Computed values

Q: What does PBEsol ΔSCF on r2SCAN+rVV10 geometries give for an O atom (bonded to S) of intact adsorbed SO2 on clean Rh(111) (θ = 1.01 nm⁻²)?
A: The O 1s core-level binding energy (CLBE, Fermi-level reference, aligned to one measured peak) is 530.09 eV.

Task: estimate the scalar-relativistic r2SCAN result for an isolated pair of neutral Ag and In atoms (lowest electronic state found, spin-unrestricted).
Answer: ⟨S²⟩ value at R = 0.8 Å 2.01, ⟨S²⟩ value at R = 0.9 Å 2.01, ⟨S²⟩ value at R = 1 Å 2.01, ⟨S²⟩ value at R = 1.1 Å 2.02, ⟨S²⟩ value at R = 1.2 Å 2.03 and ⟨S²⟩ value at R = 1.3 Å 2.04

Q: What does r2SCAN on r2SCAN+rVV10 geometries give for reacted W(CO)6 (split into C4O4W (on Ir and O) and 2 × CO (on Ir)) on Ir(111) surface with a 1/4 ML (2×2) oxygen overlayer in fcc hollow sites (θ = 0.98 nm⁻²) (remark: other products may be lower)?
A: The work function after adsorption is 5.94 eV.

Task: estimate the scalar-relativistic ωB97M-V result for the As + Sb system (two neutral atoms in free space) (state: lowest found, energy reference: free atoms) (remark: not checked against measurements).
Answer: E_int at R = 0.3 Å 10075.7 eV, E_int at R = 0.35 Å 6813.6 eV, E_int at R = 0.4 Å 4817.8 eV, E_int at R = 0.45 Å 3393.8 eV, E_int at R = 0.5 Å 2439.4 eV and E_int at R = 0.6 Å 1368.8 eV

Q: What does r2SCAN with HSE06 band edges give for the point defect Au(Ti) in anatase TiO2 in I4_1/amd, No. 141 (remark: spin-orbit coupling matters here, and is left out; less sure for a partly filled d or f shell; the host's gap is unsure)?
A: The (-/3-) CTL above the VBM is 2.59 eV and the (-/3-) CTL below the CBM is 1.04 eV.

Q: What does ωB97X-D3(BJ) give for gaseous CClBr2I⁺ (doublet, rearranged, cation of: dibromochloroiodomethane) (remark: the ion is at best metastable)?
A: The C–Cl interatomic distance is 1.710 Å, the closest C-Br distance is 1.881 Å and the C–I interatomic distance is 2.152 Å.

Task: estimate the LAK ΔSCF on r2SCAN geometries result for an O atom (of a hydroxyl; neighbours Zn at 1.99 Å (which has 5 O), Ga at 2.01 Å (5 O), Zn at 2.25 Å (4 O); H at 0.989 Å; 0.99 Å from the defect) at interstitial H (charge +1; as a hydroxyl; nearest metals Ga at 2.5 Å, Zn at 2.5 Å, Zn at 2.7 Å, Ga at 2.7 Å and Ga at 2.8 Å) in InGaZnO4 (amorphous) (remark: a learned potential made the glass; includes a lasting rearrangement of the glass; without the cell's charged background, about 0.2 eV higher per unit of positive charge).
Answer: ΔBE(O 1s) relative to the O mean in the defect-free film 1.15 eV

Q: What does DD-PBE0 give for interstitial O in amorphous In-Ga-Zn oxide (In:Ga:Zn = 1:3:2) (at a site where it rests at charge 0 as a peroxide ion, with O bonded to Ga at 1.87 Å, Zn at 2.07 Å, and O bonded to In at 2.19 Å, In at 2.25 Å, Fermi level at the conduction band minimum, against ½O2) (remark: a learned potential made the glass; not checked against measurements, and a related check on crystals missed; a single hole may be bound too weakly; one site in one model)?
A: The ΔEf (charge -1) is -0.14 eV.